CoIrGa2 (space group P4/mmm); DFT (r2SCAN); elastic constant (C11) 329 GPa; elastic constant (C12) 144 GPa; elastic constant (C13) 174 GPa; elastic constant (C33) 264 GPa; elastic constant (C44) 104 GPa; elastic constant (C66) 103 GPa
BaO (space group P63/mmc); r²SCAN+rVV10; elastic constant (C11) 76.1 GPa; elastic constant (C12) 69.5 GPa; elastic constant (C13) 39.5 GPa; elastic constant (C33) 119 GPa; elastic constant (C44) 26.3 GPa
IrNi2Te6 (space group P-31m); r²SCAN+rVV10; reflectance (450 nm) 53 %; reflectance (550 nm) 53 %; reflectance (633 nm) 56 %; reflectance (650 nm) 56 %
NpCs4O5 (space group I4/m); r²SCAN+rVV10; net magnetic moment 0.00 μB/atom
PtMgSr (space group Pnma); DFT (r2SCAN); elastic constant (C11) 98.7 GPa; elastic constant (C12) 41.4 GPa; elastic constant (C13) 34.9 GPa; elastic constant (C22) 88.8 GPa; elastic constant (C23) 49.2 GPa; elastic constant (C33) 74.1 GPa
Sn3La4 (space group I-43d); DFT (r2SCAN) (remark: metallic, and in good metals electrons carry most of the heat); bulk over shear modulus 1.70; longitudinal sound speed 3.69 km/s; transverse sound speed 2.12 km/s; mean sound speed 2.35 km/s; Debye temperature 216 K; minimum lattice thermal conductivity 0.42 W/(m K)
NaEuCr2O8 (space group I-4); DFT (r2SCAN); electron density of states mass 20 m_e; effective density of conduction states at 300 K 2.2e+21 per cm³; distance to the next conduction band of its spin 1.98 eV; distance to the conduction bottom of the other spin 2.07 eV; hole mass 4.6 m_e; hole density of states mass 7.4 m_e
C13H16S5 (space group P2_1); r²SCAN+rVV10; mean electron effective mass 4.20 m_e